Calculated properties

Compound & Space group & Theory & Remark & Energy of mixing ΔE_mix (reference states: Cs2AgAuF6 and Cs2AgAuCl6, both in space group I4/mmm) [meV atom⁻¹] \\
\hline
Cs2AgAuCl4F2 & Fmmm & r²SCAN+D3(BJ) & doubtful: it includes the strain energy of another functional's geometry & 28.99 \\
Cs2AgAuCl2F4 & Fmmm & OFR2 & doubtful: it includes the strain energy of another functional's geometry & 34.11 \\